First-principles data

* Cs2BaPu3O12 in No. 2: r2SCAN+U formation energy -2.57 eV/atom
* TiCoCuGa in No. 216: DFT (r2SCAN) formation energy -0.34 eV/atom
* La5Y3S8 in No. 166: DFT (r2SCAN) formation energy -2.37 eV/atom
* CsRhS2 in No. 166: DFT (r2SCAN) formation energy -0.87 eV/atom
* Mg3In4 in No. 139: DFT (r2SCAN) formation energy -0.06 eV/atom
* Ba2RhIrSi2 in P-4m2: r2SCAN+rVV10 formation energy -0.83 eV/atom
* MnNiCu2 in No. 139: DFT (r2SCAN) formation energy -0.08 eV/atom
* C6H12MgO14P2 in No. 2: r2SCAN+rVV10 formation energy -1.23 eV/atom
* Pt2CuSi4 in No. 9: DFT (r2SCAN) formation energy -0.31 eV/atom
* Ti5Sb in No. 65: DFT (r2SCAN) formation energy -0.27 eV/atom
* CaNi2In5 in No. 71: DFT (r2SCAN) formation energy -0.28 eV/atom
* Ta2VPt in No. 131: DFT (r2SCAN) formation energy -0.45 eV/atom
* Sr2MgPd4Sb3 in No. 115: DFT (r2SCAN) formation energy -0.86 eV/atom
* CaLa2ScTe4 in No. 10: r2SCAN+rVV10 formation energy -1.68 eV/atom
* CuInCrS4 in No. 74: DFT (r2SCAN) formation energy -0.70 eV/atom
* Ni2CoTe3 in No. 11: r2SCAN+rVV10 formation energy -0.11 eV/atom
* ZrIrCu4 in F-43m: DFT (r2SCAN) formation energy -0.30 eV/atom
* C5H3Cl2HgI2N in C2/c: r2SCAN+rVV10 formation energy -0.11 eV/atom
* ScOsO4 in No. 14: DFT (r2SCAN) formation energy -2.26 eV/atom
* MgZr3Ir4 in No. 166: DFT (r2SCAN) formation energy -0.84 eV/atom
* AcFePuO6 in P312: r2SCAN+U formation energy -2.68 eV/atom
* La3Ir2Si3 in No. 63: DFT (r2SCAN) formation energy -0.94 eV/atom
* Y4Pd12Al in No. 229: DFT (r2SCAN) formation energy -0.94 eV/atom
* Ba2BiMgS5 in No. 36: r2SCAN+rVV10 formation energy -1.53 eV/atom